monoclinic CuS2Y [P2/m]
functional: r²SCAN
ΔHf: -1.63 eV/atom

Ni3Sn [P63/mmc], -2.4% uniaxial strain along [1-100]
functional: MACE-MPA-0 (machine-learned potential)
remark: without LO-TO splitting
highest Γ-point phonon frequency: 254 cm-1

monoclinic AsBiSb2Sn2Zn2 [C2]
functional: GGA-PBEsol
lowest zone-centre optic mode frequency (negative when imaginary): 38.95 cm-1

orthorhombic BiCsLi4RbSb [Pmm2]
functional: DFT-LDA
Voigt–Reuss–Hill shear modulus: 11.81 GPa
Young's modulus (Voigt–Reuss–Hill average): 29.30 GPa
highest zone-center phonon frequency of the computed cell: 410.2 cm-1
mixing energy relative to CsRbLi4Sb2 and CsRbLi4Bi2 in the Pmm2 structure: 0.355 meV/atom
Poisson's ratio (Hill): 0.241
longitudinal wave velocity of the polycrystalline aggregate: 2.901 km s⁻¹

trigonal BeCd3STe3 [P3m1]
functional: MACE-MPA-0 (machine-learned potential)
lowest zone-centre optic mode frequency (negative when imaginary): -188.3 cm-1

monoclinic Ag2Bi2K3Rb [Pm]
functional: r²SCAN
static εr: 11.9

cubic Au3Zn [Pm-3m]
functional: rMS-RPBEl
ΔHf: -0.15 eV/atom

hexagonal GePbTi4 [P-6m2]
functional: AM05
remark: doubtful: it includes the strain energy of another functional's geometry
mixing energy relative to Ti2Ge and Ti2Pb in the P63/mmc structure: 54.26 meV/atom